| crystal | system | method | d(N–H) of the breaking bond [Å] | N-H Mayer bond order (breaking bond) | bond-forming Ir···N distance [Å] | Mayer's bond order for the nascent iridium-nitrogen bond | bond-forming Ir···H distance [Å] | Mayer's bond order for the nascent iridium-hydrogen bond |
|---|---|---|---|---|---|---|---|---|
| transition state of the gas-phase oxidative addition Ir(EtCp)(CO) + NH3 → IrH(EtCp)(NH2)(CO) | reaction path with spin multiplicity 1 | ωB97X-D3(BJ) | 1.40 | 0.29 | 2.13 | 0.66 | 1.63 | 0.65 |